Calculated properties

DFT-r2SCAN predicts that Rh on Pt's site at the coherent twin boundary on (111) in Pt (space group Fm-3m) (remark: this method missed its lab check) has a Δγ per 1% of sites (dilute random solution estimate) of -0.8 mJ/m².
DFT-r2SCAN gives Pd_Hf at the (0001) I2 stacking fault in Hf (space group #194) (remark: this method missed its lab check) a Δγ per 1% of sites (dilute random solution estimate) of -16.2 mJ/m².